Calculated properties

r²SCAN gives TlPd6Ca (space group Pmma) a mass density of 10.89 g/cc, an E_hull (compound itself excluded from the hull) of 41 meV per atom, an E_coh of 3.96 eV/atom and a DOS(EF) of 0.78 per eV per atom.
r²SCAN predicts that Pt4IrRh6 (space group C2/m) has a mass density of 16.75 g/cc, an E_hull (compound itself excluded from the hull) of 10 meV per atom, an E_coh of 5.71 eV/atom and a DOS(EF) of 1.36 per eV per atom.
GGA-PBE gives ZrLaSb (space group P4/nmm) a mass density of 6.88 g/cc, an E_hull (compound itself excluded from the hull) of 25 meV per atom, an E_coh of 5.20 eV/atom and a DOS(EF) of 0.89 per eV per atom.
r²SCAN predicts that Ni2NdSb2 (space group P4/nmm) has a mass density of 8.49 g/cc, an E_hull (compound itself excluded from the hull) of 0 meV per atom and a DOS(EF) of 0.40 per eV per atom.
r²SCAN predicts that SrAs4 (space group P41212) has a mass density of 4.28 g/cc, an E_hull (compound itself excluded from the hull) of 82 meV per atom and an E_coh of 3.16 eV/atom.
r²SCAN+rVV10 gives FeOCl (space group Pmmn) a mass density of 3.68 g/cc, an E_hull (compound itself excluded from the hull) of 7 meV per atom and an E_coh of 4.50 eV/atom. Measurements on FeOCl (Pmmn) find a density of 3.606 g/cm³ (single crystal, X-ray density).
r²SCAN gives SrPtP (space group P63/mmc) a mass density of 7.90 g/cc, an E_hull (compound itself excluded from the hull) of 16 meV per atom, an E_coh of 4.86 eV/atom and a DOS(EF) of 0.49 per eV per atom.
r²SCAN+rVV10 predicts that RhTeI (space group Pmmn) has a mass density of 6.94 g/cc, an E_hull (compound itself excluded from the hull) of 21 meV per atom, an E_coh of 3.66 eV/atom and a DOS(EF) of 0.26 per eV per atom.
r²SCAN gives FeUB4 (space group Cmmm) a mass density of 9.70 g/cc, an E_hull (compound itself excluded from the hull) of -11 meV per atom, an E_coh of 6.31 eV/atom and a DOS(EF) of 0.28 per eV per atom.
r²SCAN predicts that PtB2S2 (space group P21/c) has a mass density of 7.30 g/cc, an E_coh of 4.94 eV/atom and a DOS(EF) of 0.097 per eV per atom.
r²SCAN+rVV10 gives LaSeBr (space group R-3m) a mass density of 5.33 g/cc, an E_hull (compound itself excluded from the hull) of 59 meV per atom and an E_coh of 5.08 eV/atom.
r²SCAN gives Ti2BCl2 (space group R-3m) a mass density of 3.51 g/cc, an E_hull (compound itself excluded from the hull) of 23 meV per atom, an E_coh of 5.06 eV/atom and a DOS(EF) of 0.28 per eV per atom.
r²SCAN gives InNi6Po2 (space group I4mm) a mass density of 10.18 g/cc, an E_hull (compound itself excluded from the hull) of 125 meV per atom, an E_coh of 3.82 eV/atom and a DOS(EF) of 0.59 per eV per atom.
r²SCAN+rVV10 predicts that Pb2Pd (space group I4/mcm) has a mass density of 12.45 g/cc, an E_hull (compound itself excluded from the hull) of -11 meV per atom, an E_coh of 3.78 eV/atom and a DOS(EF) of 0.49 per eV per atom.
r²SCAN predicts that Al2ZnS4 (space group Pmm2) has a mass density of 2.80 g/cc, an E_hull (compound itself excluded from the hull) of 60 meV per atom and an E_coh of 4.07 eV/atom. Experimentally, Al2ZnS4 (wurtzite, P63mc) has a density of 2.65 g/cm³ (experimental density).
r²SCAN gives Cu2GdLiAs2 (space group P-3m1) a mass density of 7.37 g/cc, an E_hull (compound itself excluded from the hull) of -12 meV per atom, an E_coh of 4.00 eV/atom and a DOS(EF) of 0.04 per eV per atom.